Computed values

compound & system & method & remark & infrared intensity I⊥ (per cell, field perpendicular to the surface plane) [km/mol] \\
\hline
Si(100)-(2×1):H,OH (one of each per dimer, OH at the same end of every dimer in a row) & band of the bend of SiH bonded to three Si (8 modes per cell), slab model with a cell area of 1.2 nm² & r²SCAN+rVV10 & not checked against measurements; this method's intensities are noisy on Si and Ge, and weak ones by twofold or more & 3.7 \\